Q: What does optB88-vdW on rev-vdW-DF2 geometries give for an ordered monolayer of the carboxylic acid C9H18O2 (R-COOH → RCOO* + ½ H2, R = octyl) on β-Mo₂N, clean (001) surface (coverage 5.54 molecules nm⁻², 1 per surface cell) (remark: not checked against measurements; r2SCAN+rVV10's magnetism here may be an artefact; noisy by about 0.05 eV)?
A: The φ (uncoated substrate) is 4.15 eV.

Q: What does optB88-vdW on rev-vdW-DF2 geometries give for an ordered monolayer of the thiol C18H38S (R-SH → RS* + ½ H2, R = octadecyl) on bare Nb(110) substrate (coverage 3.72 molecules nm⁻², 2 per surface cell) (remark: not checked against measurements; noisy by about 0.05 eV)?
A: The φ (uncoated substrate) is 4.71 eV.

Task: estimate the r²SCAN+rVV10 on rev-vdW-DF2 geometries result for an ordered monolayer of the phosphonic acid C12H27O3P (R-PO(OH)2 → RPO3* + H2, R = dodecyl) on bare Ir(111) (4.49 molecules per nm², 2 per cell) (remark: not checked against measurements).
Answer: φ (uncoated substrate) 5.64 eV

Task: estimate the optB88-vdW on rev-vdW-DF2 geometries result for an ordered monolayer of the thiol C6H6S (R-SH → RS* + ½ H2, R = phenyl) on bare CoSi2(111), ending in a Si-Co-Si trilayer (coverage 3.28 molecules nm⁻², 2 per surface cell) (remark: not checked against measurements; noisy by about 0.05 eV).
Answer: φ (uncoated substrate) 5.31 eV

Q: What does optB88-vdW on rev-vdW-DF2 geometries give for an ordered monolayer of the carboxylic acid C7H5F9O2 (R-COOH → RCOO* + ½ H2, R = 1H,1H,2H,2H-perfluorohexyl) on bare Al(111) substrate (coverage 3.63 molecules nm⁻², 1 per surface cell) (remark: not checked against measurements; noisy by about 0.05 eV)?
A: The φ (uncoated substrate) is 4.22 eV.

Q: What does optB88-vdW on rev-vdW-DF2 geometries give for an ordered monolayer of the thiol C8H18S (R-SH → RS* + ½ H2, R = octyl) on bare Cu(110) substrate (coverage 4.46 molecules nm⁻², 2 per surface cell) (remark: not checked against measurements; noisy by about 0.05 eV)?
A: The φ (uncoated substrate) is 4.74 eV.

Q: What does BEEF-vdW on rev-vdW-DF2 geometries give for an ordered monolayer of the phosphonic acid C10H6F17O3P (R-PO(OH)2 → RPO3H* + ½ H2, R = 1H,1H,2H,2H-perfluorodecyl) on bare Ti(0001) substrate (coverage 3.37 molecules nm⁻², 1 per surface cell) (remark: not checked against measurements; r2SCAN+rVV10's magnetism here may be an artefact)?
A: The φ (uncoated substrate) is 4.53 eV.

Task: estimate the BEEF-vdW on rev-vdW-DF2 geometries result for an ordered monolayer of the alcohol C4H10O (R-OH → RO* + H*, R = butyl, H* on a surface anion) on bare (110)-oriented RuO₂ surface (coverage 3.4 molecules nm⁻², 2 per surface cell) (remark: not checked against measurements; r2SCAN+rVV10's magnetism here may be an artefact).
Answer: φ (uncoated substrate) 5.79 eV